First-principles data

TaZr₅Ge₄ in P4/m, -2% (001) biaxial strain; PBEsol; E_strain: 13.37 meV/atom; avg. in-plane stress (+ = tension): -5.909 GPa
A15 Cr₃Ge, -3% (111) biaxial strain; r2SCAN; E_strain: 34.16 meV/atom; avg. in-plane stress (+ = tension): -16.22 GPa
AlScMgTe₄ in I4̄, -0.5% axial strain in the [110] direction; PBEsol; E_strain: 0.088 meV/atom; applied uniaxial stress (σ > 0 for tension): -0.162 GPa
In₃PdIrHf₃ in P6̄, +1% (112̄0) biaxial strain; PBEsol (remark: doubtful); E_strain: 2.429 meV/atom
AlPt₇ in Fm3̄m, +3% axial strain in the [111] direction; EAM (force field); E_strain: 7.352 meV/atom; applied uniaxial stress (σ > 0 for tension): 4.785 GPa
Ni₄Pt₄Fe in I4/mmm, -1.6% axial strain in the [100] direction; EAM (force field); E_strain: 1.789 meV/atom; applied uniaxial stress (σ > 0 for tension): -3.007 GPa
Bi₂S₃ (bismuth sulphide) in P31c, (0001) in-plane biaxial strain of +1.6%, no out-of-plane cell relaxation; PET-OMAD-S (machine-learned potential); E_strain: 2.450 meV/atom; avg. in-plane stress (+ = tension): 0.910 GPa
Cu₂Ga₂Sr₃O₅Se₂ in I4/mmm, +0.5% axial strain in the [100] direction; PBEsol; E_strain: 0.100 meV/atom; applied uniaxial stress (σ > 0 for tension): 0.479 GPa
rhombohedral perovskite lanthanum aluminium oxide, +2% (101̄0) biaxial strain; r2SCAN; E_strain: 9.195 meV/atom; avg. in-plane stress (+ = tension): 7.438 GPa
CrIr3 in P63/mmc, +0.75% uniaxial strain along [0001]; PBEsol; E_strain: 1.382 meV/atom; applied uniaxial stress (σ > 0 for tension): 4.304 GPa
Y₆As₂SbBi₃ in C2/m, -1.5% axial strain in the [100] direction; PET-MAD-S 1.6 (machine-learned potential); E_strain: 2.415 meV/atom; applied uniaxial stress (σ > 0 for tension): -1.807 GPa
Mo₃W₂Ta₃ in Immm, +1.6% axial strain in the [010] direction; MACE-MPA-0 (machine-learned potential); E_strain: 3.451 meV/atom; applied uniaxial stress (σ > 0 for tension): 4.164 GPa
CrN (chromium(III) nitride) in I4/mmm, (110) in-plane biaxial strain of +2%, no out-of-plane cell relaxation; PET-OMat-S (machine-learned potential); E_strain: 7.779 meV/atom; avg. in-plane stress (+ = tension): 7.208 GPa
IrIn6O12 in R-3, -0.5% uniaxial strain along [0001]; PBEsol; E_strain: 0.207 meV/atom; applied uniaxial stress (σ > 0 for tension): -0.904 GPa
La5AgS8 in I-4, +1.6% biaxial strain in the (100) plane; r2SCAN; E_strain: 3.918 meV/atom; avg. in-plane stress (+ = tension): 1.671 GPa
ordered Hg₀.₇₅Zn₀.₂₅S₀.₅Se₀.₅ in Cmm2, -1% axial strain in the [100] direction; Stillinger-Weber (force field); E_strain: 0.503 meV/atom; applied uniaxial stress (σ > 0 for tension): -0.621 GPa
Ga₆Co₅V in Immm, +2% (010) biaxial strain; SevenNet-l3i5 (machine-learned potential); E_strain: 2.915 meV/atom; avg. in-plane stress (+ = tension): 2.021 GPa
TiVSi₄ in F222, (001) in-plane biaxial strain of +3%, no out-of-plane cell relaxation; MACE-MPA-0 (machine-learned potential); E_strain: 22.04 meV/atom; avg. in-plane stress (+ = tension): 8.167 GPa
InF3 in R-3c, +0.75% biaxial strain in the (0001) plane; PET-OMat-S (machine-learned potential); E_strain: 0.097 meV/atom; avg. in-plane stress (+ = tension): 0.130 GPa
C10H4Cl5NO2S in P-1, -2% uniaxial strain along [001]; BEEF-vdW; E_strain: 0.240 meV/atom; applied uniaxial stress (σ > 0 for tension): -0.177 GPa
SrCuO6I in P-31c, -3% biaxial strain in the (0001) plane, other dimensions held; PET-OMat-S (machine-learned potential); E_strain: 21.18 meV/atom; avg. in-plane stress (+ = tension): -8.597 GPa
La₂SiO₅ (lanthanum monosilicate) in C2/c, +3% (001) biaxial strain; r2SCAN; E_strain: 13.32 meV/atom; avg. in-plane stress (+ = tension): 4.403 GPa
Ti₂P₂O₉ in P2₁/c, -1.6% axial strain in the [010] direction; r2SCAN; E_strain: 0.849 meV/atom; applied uniaxial stress (σ > 0 for tension): -1.082 GPa
TlSe-type In₀.₅Ga₀.₅Te in I4/mcm, -1% (100) biaxial strain; PBEsol; E_strain: 1.373 meV/atom; avg. in-plane stress (+ = tension): -0.693 GPa